{"formula": "WCuSi2", "sg": "P4/mmm", "xc": "r2SCAN", "volume [Å³ per atom]": 13}
{"formula": "GdBiO3", "sg": "P63/mmc", "xc": "r2SCAN", "volume [Å³ per atom]": 17}
{"formula": "MoAc2O5", "sg": "Pnma, orthorhombic", "xc": "r2SCAN", "volume [Å³ per atom]": 17}
{"formula": "Pb2PoS", "sg": "R-3m, rhombohedral", "xc": "r2SCAN", "volume [Å³ per atom]": 32}
{"formula": "NbBaN2", "sg": "P4/nmm, tetragonal", "xc": "r2SCAN", "volume [Å³ per atom]": 17}
{"formula": "Si2BAs", "sg": "P-4, tetragonal", "xc": "r2SCAN", "volume [Å³ per atom]": 16}
{"formula": "MnAgSbO4F2", "sg": "P-1, triclinic", "xc": "r²SCAN+U+rVV10", "volume [Å³ per atom]": 11}
{"formula": "Th2TcAuSnTe", "sg": "R3m", "xc": "r2SCAN", "volume [Å³ per atom]": 26}